Calculated properties

formula, system, theory, remark, result
β-Ga2O3:F (C2/m) with [F] = 3.2×10²¹ cm⁻³ (5.56% of the O sites), "uncharged dopants in a regular array, each next to 3 gallium atoms (1 in tetrahedral positions), r2SCAN lattice as before doping, mirror-only site symmetry, SOC ignored", TASK on r2SCAN geometries, "the same calculation in HSE06 missed its lab check; another form is close in energy, and other methods may prefer it", EF relative to the VB edge 5.608 eV; blue shift of the absorption edge 1.555 eV; electron optical mass 0.603 m0; intraband plasma frequency 2.69 eV
a free-standing (110) film of 8 cation layers cut from polar orthorhombic (Pca21) Hf0.5Zr0.5O2, "polar axis c, Hf and Zr in alternate planes, 1×2 cell, bare", r2SCAN+rVV10, this method missed its lab check, "percentage change from bulk in the separation of cation layers 1 and 2 (labelled from the surface inwards, mean of upper and lower faces) -17.8 %; percentage change from bulk in the separation of cation layers 2 and 3 (labelled from the surface inwards, mean of upper and lower faces) 8.1 %; percentage change from bulk in the separation of cation layers 3 and 4 (labelled from the surface inwards, mean of upper and lower faces) -5.9 %; percentage change from bulk in the separation of cation layers 4 and 5 (labelled from the surface inwards, mean of upper and lower faces) 3.5 %"
"B/P co-doped amorphous silica (3 B and 2 P per 14 Si, Si28B6P4O75 supercell)", "one NH3 molecule, at the bottleneck window of one cell, a ring made up of 8 Si, 3 B, 1 P and 12 O, centered 2.08 Å from the nearest atom of the guest-free glass, shortest contact r(H···O) = 1.91 Å", rev-vdW-DF2 on r2SCAN+rVV10 geometries, not checked against measurements; the glass is a bond-switching model; a lower path may be missing; a structure isn't fully relaxed, "diffusion barrier (highest point on the lowest-barrier path through the glass, relative to the lowest-energy site) 1.59 eV"
oxygen vacancy (V_O) close to the interface between amorphous HfO2 and amorphous InGa3Zn2O8, "at a depth of 1.7 Å in amorphous InGa3Zn2O8 from interface 2, with 2 Ga, 1 In and 1 Zn nearest neighbors", hybrid DFT (HSE06), one site in one model; one charge is only metastable; the glass itself may hold the carrier; a nearby site is lower; a lower state of another sort isn't counted; includes a wider rearrangement of the stack; not converged with the cell's size; a lower structure may be missing; this method missed its lab check, "ε(+2/0) − E_VBM, a-InGa3Zn2O8 2.90 eV; trap depth below the conduction band of amorphous InGa3Zn2O8, +2/0 transition -0.04 eV; ε(+2/0) − E_VBM, a-HfO2 2.79 eV; trap depth below the conduction band of amorphous HfO2, +2/0 transition 2.77 eV"
β-Si3N4(0001) surface with 6.0 NH2 groups and 6.0 NH groups per nm², "etch step (*N)2(*NH)Si(CH3) + HF(g) → (*N)2SiF(CH3)···*NH2 (HF adding across the Si-N back bond (to *NH)), cell area 1.50 nm²", transition-state theory on HSE06-D3(BJ)//r2SCAN+rVV10 with a CCSD(T) cluster correction, r2SCAN+rVV10 missed its lab check on barriers; a higher saddle may lie on the way, "log10 of the reaction rate per free site in s⁻¹ from the gas phase at 1 Torr and 250 °C -7.0; log10 of the reaction rate per free site in s⁻¹ from the gas phase at 1 Torr and 600 °C -3.2; log10 k (k in s⁻¹, reaction from the adsorbed state, 25 °C) -15.6; log10 k (k in s⁻¹, reaction from the adsorbed state, 250 °C) -3.6; log10 k (k in s⁻¹, reaction from the adsorbed state, 600 °C) 2.8"
"amorphous SiO2 of ordinary density, built by bond switching", "reaction Si-O + NH3 → Si-NH2 + H-O of one molecule with one Si-O bond, at one 1.63 Å bond picked for a low transition state, with the attacked Si bonded to 4 O, and the leaving O to 2 Si at an angle of 131° to the bond, at the transition state", r2SCAN+rVV10, the glass is a bond-switching model, Bader charge on Si at the site of attack 3.23 e; QTAIM charge of the leaving O atom -1.54 e; Bader charge of the nitrogen from the molecule -1.50 e; net Bader charge on the transferring H 0.57 e
Si-Si bond cleavage in SiH2(OH)-SiH2OH (a cluster model of silicon) by F⁻ in aqueous solution, "extra explicit waters: 3, etchant: 1 M, mechanism: associative", r2SCAN-D4/SMD//B3LYP-D4, "this method missed its lab check; in ωB97M-V/SMD it lies below a neighboring minimum, so is no barrier from that side", free energy of the H-transfer transition state TS3 relative to the isolated reactants at 25 °C 42.8 kJ mol⁻¹
a-Ga2O3, "O atom (bonded to 3 Ga; 3.50 Å from the defect) at interstitial H (charge -1; as a hydroxyl; nearest metals Ga at 2.4 Å, Ga at 2.6 Å, Ga at 2.7 Å, Ga at 2.8 Å and Ga at 2.9 Å)", LAK on r2SCAN geometries, "such values missed their lab check; a learned potential made the glass; metals trap two of the electrons, and in HSE06 such forms are almost never as stable as charge +1; includes a lasting rearrangement of the glass", ¹⁷O quadrupole coupling C_Q (eQV_zz/h) 5.08 MHz